Simulation summary

Crystal; Space group; System; Theory; Remark; Result
amorphous oxide of In and Ga in the atomic ratio 1:1; -; "Ga atom (bonded to 4 O; 2.67 Å from the defect) at an O vacancy (charge +2; the missing O was bonded to 1 In and 2 Ga; nearest metals Ga at 1.8 Å, In at 2.3 Å, Ga at 2.7 Å, Ga at 2.8 Å and In at 3.2 Å)"; HSE06 on r²SCAN geometries; "such values missed their lab check; a learned potential made the glass; includes a lasting rearrangement of the glass"; ⁷¹Ga quadrupolar coupling constant C_Q -26.5 MHz
iPrOH adsorbed on amorphous SiO2 with 4.1 F per nm²; -; coverage 0.69 per nm², intact; r²SCAN+rVV10; "one small patch, and a learned potential made the glass; the surface is metastable, as it has a lower form"; "net Bader charge of the adsorbate 0.02 e; vacuum-level change caused by the adsorbate -0.26 eV"
gaseous NbI2; -; -; ωB97M(2)//PBE0-D3(BJ); -; broken-symmetry doublet–quartet energy difference, E(BS doublet) − E(quartet) 58.0 kJ mol⁻¹
wurtzite AlN co-doped with Zn (16.7% of cation sites) and Ti (16.7% of cation sites); -; single-domain (0001) epitaxial film, 0% biaxial strain, alloy modeled by one Al₃₂Zn₈Ti₈N₄₈ SQS; DFT-LDA; the same calculation in r2SCAN+rVV10 missed its lab check; effective d33 of a film clamped by its substrate, along the film normal 6.36 pm/V
H₃PO₄-mediated Ga–N bond scission in the GaN model cluster Ga(OH)₂(H₂O)-NH₂ in water; -; 1 M etchant, 3 more waters treated explicitly, bond from the metal to the incoming group forms first; r²SCAN-D4/SMD//B3LYP-D4; "this method missed its lab check; the change with temperature is unreliable; the metal has fewer neighbors than in many solids, so may react far more easily than its film; the metal may hold too few waters; ωB97M-V's barriers on metals are below measured ones"; "log10 of the pseudo-first-order Eyring rate constant per bond in s⁻¹ at 80 °C and 1 mol/L etchant 5.2; log10 of the pseudo-first-order Eyring rate constant per bond in s⁻¹ at 160 °C and 1 mol/L etchant 6.7"
N-terminated ε-TaN(101̄1) with one Ta atom 3.3 Å below the surface replaced by Si; -; -; r²SCAN+rVV10 on rescaled rev-vdW-DF2 geometries; the same calculation in rev-vdW-DF2 missed its lab check on pure metals; substitution energy E_sub (Si on the Ta site, elemental solid reference states) 2.83 eV
reaction Rh(acac)3(g) + 3/2 SiH4(g) → Rh(s) + 3/2 SiH3OC(CH3)(CHC(CH3)(O))(g) + 3/2 Hacac(g); -; Hacac: acetylacetone (enol), acac: acetylacetonate; ωB97M-V with measured sublimation enthalpies; this method missed its lab check; 298 K reaction enthalpy -1.62 eV
OH⁻-mediated Y–O bond scission in the Y₂O₃ model cluster Y(OH)F(H₂O)-OY(OH)₂(H₂O) in water; -; reactants plus 3 explicit H2O, etchant conc. 1 M, hydrolysis route; ωB97M-V/SMD//B3LYP-D4; "this method missed its lab check; the metal has fewer neighbors than in many solids, so may react far more easily than its film; the metal may hold too few waters; ωB97M-V's barriers on metals are below measured ones; forms with a further bridge, which can be much lower, were left out"; "in vacuo electronic energy contribution to the free energy of activation at 25 °C 20.3 kJ mol⁻¹; ΔΔG‡_solv (continuum model, 25 °C) 19.4 kJ mol⁻¹; ZPE correction to the activation free energy at 25 °C -0.3 kJ mol⁻¹; thermal contribution to the activation enthalpy (excluding zero-point energy) at 25 °C -3.3 kJ mol⁻¹; entropic barrier −TΔS‡ at 25 °C 6.0 kJ mol⁻¹"
zinc-blende GeSi; -; B–vacancy complex (B_Ge–V_Si), ordered alloy, charge state -1, S = 1, approximate C3v symmetry; HSE06 hybrid DFT; the ground state is unsure; "total net spin on boron atoms 0.00 electrons; total net spin on germanium atoms 1.35 electrons; total net spin on silicon atoms 0.65 electrons"
gas-phase dissociative electron attachment e⁻ + GaH2(OSiMe3) → GaH2 + OSiMe3⁻; -; -; ωB97M-V//ωB97X-D3(BJ); not checked against measurements; thermochemical threshold at 0 K 1.83 eV
reaction Al(CH₃)₂BrCl* → Al(CH₃)BrCl* + CH₃* on Al-terminated γ-TiAl(110); -; -; harmonic transition-state theory on r²SCAN+rVV10//rev-vdW-DF2; "the same calculation in rev-vdW-DF2 missed its lab check on barriers; a lower path, on which other bonds change too, may exist; the slab's lower magnetic state isn't used"; "log10 k_fwd (s⁻¹) at 200 °C 0.5; log10 k_fwd (s⁻¹) at 300 °C 2.6; log10 k_fwd (s⁻¹) at 400 °C 4.1; log10 of the reverse rate constant in s⁻¹ at 300 °C, per site at unit coverages -0.1"
a-InGaZnO (In:Ga:Zn = 1:3:2) with one O atom replaced by F; -; at an O site with original bond lengths of 1.82 and 1.83 Å (Ga–O) and 1.99 Å (Zn–O); r2SCAN meta-GGA; "a learned potential made the glass; not checked against measurements; one site in one model"; "O vacancy filling energy relative to ½F₂ (q = 0 empty, q = +1 filled, EF at the CBM, negative if exothermic) -3.97 eV; O vacancy filling energy relative to ½F₂ (q = +2 empty, q = +1 filled, EF at the CBM, negative if exothermic) -5.37 eV"
monoclinic IGZO; P2/m, #10; oxygen–zinc divacancy (V_O–V_Zn), ordered cation sublattice, most stable configuration taken separately for each charge state; HSE06 hybrid DFT; "the supercell may bias an open shell's anisotropy; not checked against measurements"; "sensitivity of the defect formation energy to biaxial tensile strain in the (001) plane, charge state +1, electron chemical potential at the VBM -109 meV/%; rate of change of formation energy with axial tensile strain, stress applied along [100] only, charge +1, electron chemical potential at the valence band maximum -77 meV/%"
the gas-phase dissociative electron attachment e⁻ + HfF2(NH2) → HfF2⁻ + NH2; -; -; ωB97M-V//ωB97X-D3(BJ); not checked against measurements; thermochemical threshold at 0 K 3.52 eV
gaseous Ni(NMe2)⁻; -; triplet, anion of: (dimethylamido)nickel; ωB97M-V//ωB97X-D3(BJ); "the singlet is spin-contaminated, so the true gap is probably about twice this; a ground state's spin is unsure"; singlet energy relative to the triplet (without ZPE) 0.18 eV
perovskite NaTaO3; -; (001) film at -1% biaxial strain, space group Pnma; DD-PBE0 on r²SCAN+rVV10 geometries; not checked against measurements; computed VBM–CBM gap 4.48 eV
SiC; P63mc; interstitial Ni at the C core of the basal 90° Shockley partial, 4H polytype, Burgers vector 1/3⟨1-100⟩, line along ⟨11-20⟩, glide plane (0001), core structure: glide set, with the double-period reconstruction, one defect per 12.3 Å of line; dielectric-dependent r²SCAN hybrid on r²SCAN geometries; the same calculation in r2SCAN missed its lab check in Si; dislocation binding energy of the defect with charge 0, positive if attractive 2.55 eV
amorphous In-Ga-Zn oxide (In:Ga:Zn = 5:1:3); -; "Ga atom (neighbours O at 1.89, 1.91, 2.00 and 2.03 Å; H at 1.73 Å; nearest metal In at 3.08 Å; 1.73 Å from the defect) at an O vacancy holding two H (charge +2; as one H on metal and a hydroxyl; the missing O was bonded to 3 In and 1 Ga; nearest metals Ga at 1.8 Å, In at 2.3 Å, In at 2.3 Å, In at 2.3 Å and In at 3.5 Å)"; HSE06 on r²SCAN geometries; "such values missed their lab check; a learned potential made the glass"; "⁷¹Ga quadrupolar coupling constant C_Q -25.8 MHz; EFG asymmetry parameter η 0.76"
T-phase (P42/nmc) HfO₂ (100) film with 8 layers of metal ions and vacuum on both sides; -; orientation given for a 3.6 × 3.6 × 5.2 Å bulk cell, top and bottom each with 1 × (O exchanged for 2 F) per 37 Å²; HSE06 on r²SCAN+rVV10 geometries; not checked against measurements; polymorph energy of the bulk from which the slab was cut, measured from the monoclinic (P21/c) bulk 154.7 meV per cation
w-AlN:Gd with Gd at 8.33% of cation sites; -; (0001) thin film, in-plane biaxial strain 0%, one Al₄₄Gd₄N₄₈ quasirandom supercell, homogeneous ferroelectric switching along the path through the planar h-BN-like configuration; r2SCAN meta-GGA; -; spontaneous polarisation along c, taken as half the switched charge 127.1 μC/cm²
cubic aluminum; Fm3̄m, #225; Cu_Al-B_i pair, supercell of 108 sites, pair distance 3.59 Å, 3 shared host neighbours, B with 6 neighbouring Al; r2SCAN meta-GGA; -; shortest boron-aluminum distance 2.12 angstrom
bare Ru(0001) surface; -; "Si atom (in C3H7Cl2Si; bonded to C and 2 Cl, and to Ru of the surface) of reacted Si(nPr)Cl3 (split into C3H7Cl2Si (on Ru) and Cl (on Ru)), areal coverage of 0.99 per square nanometer"; PBEsol ΔSCF on r²SCAN+rVV10 geometries; "its lab check passed, but had no case like this; other products may be lower"; EB(Si 2p3/2) (EF = 0, calibrated to one experimental line) 100.79 eV
B-tantalum pentoxide; -; Pd in an interstitial position (Pdᵢ); r2SCAN meta-GGA; -; "d_min(Pd–O), q = +4 1.95 angstrom; d_min(Pd–O), q = +3 1.99 angstrom; d_min(Pd–O), q = +1 2.03 angstrom; d_min(Pd–O), q = 0 1.99 angstrom"
Yb-doped layered hexagonal GaN (16.7% of cation sites, layers held flat); -; zero external stress, random alloy modelled by one Ga₄₀Yb₈N₄₈ SQS; DFT-LDA; not checked against measurements; "a-axis length 3.386 angstrom; c-axis lattice parameter 4.643 angstrom"
the Σ11 (113)[1-10] symmetric tilt grain boundary in fcc Ir; -; pulled along its normal at 0 K with the lateral lattice held, 22-site bicrystal 2.7 Å across at its narrowest with boundaries 13 Å apart, 450 eV cutoff, strain counted from the clean bicrystal's length, tension positive; DFT (PBEsol); not fully relaxed; "tensile stress at 9.75% strain 27.7 GPa; tensile stress at 10.5% strain 27.4 GPa; tensile stress at 12% strain 21.6 GPa"
gas-phase electron–CHFClBr collision process yielding the CHFCl⁺ fragment ion, a neutral Br atom and 2 free electrons; -; -; B2GP-PLYP-D3(BJ)//ωB97X-D3(BJ); this method's mean absolute error is over its lab check's limit; thermochemical threshold at 0 K 11.07 eV
amorphous indium gallium zinc oxide with an atomic ratio of In:Ga:Zn = 5:1:6; -; "In atom (bonded to 5 O; 3.25 Å from the defect) at an O vacancy holding two H (charge +2; as one H on metal and a hydroxyl; the missing O was bonded to 1 In, 1 Ga and 1 Zn; nearest metals Zn at 1.7 Å, Ga at 2.0 Å, In at 2.8 Å, Zn at 3.3 Å and Zn at 3.3 Å)"; HSE06 on r²SCAN geometries; "such values missed their lab check, which had only other elements; a learned potential made the glass"; quadrupole coupling constant C_Q of ¹¹⁵In 231 MHz
orthorhombic Hf0.5Zr0.5O2(100) on amorphous SiO2; -; "Si atom (bonded to 4 O at 1.59 to 1.63 Å; 2.9 Å from the defect's centre; 1.6 Å into the amorphous SiO2 from the interface) at an O vacancy (charge +2; 0.7 Å into the amorphous SiO2 from the interface) in a stack"; HSE06 ΔSCF; "atoms' shifts narrowly missed their lab check; one small model of the interface; the alloy is an ordered stand-in; atoms move off their sites; the frozen core made Si's shifts 12% too large in test molecules"; defect-induced shift in the Si 2p binding energy of the same atom 0.76 eV
Al(CH₃)₃F(a) → Al(CH₃)₃(a) + F(a) on IrAl(110)-Al/Ir; -; -; rev-vdW-DF2; this method missed its lab check; activation energy from the adsorbed reactant 1.76 eV
single Mo adatom on monolayer WSe₂; -; -; HSE06//r²SCAN+rVV10; the same calculation in r2SCAN+rVV10 missed its lab check on barriers; surface migration energy by the hopping mechanism, easiest direction 0.028 eV
SiMe3Cl adsorbed on a free monolayer of MoS2, with one top S in 16 missing; -; molecular adsorbate, areal density 0.72 nm⁻²; r²SCAN+rVV10; not checked against measurements; E_slab+ads − E_slab − E_ads,free -0.44 eV
clean NiAl(110); -; P atom (bonded to 2 Ni and 2 Al of the surface) of reacted PCl3 (split into P (on Al and Ni) and 3 × Cl (on Al and Ni)), areal coverage of 1.08 per square nanometer; RPBE ΔSCF on r²SCAN+rVV10 geometries; "not checked against measurements; other products may be lower"; P 2p3/2 BE shift from P with 3 bonded Cl neighbors in PCl₃ vapor (WF of the adsorbate-free surface added) -7.04 eV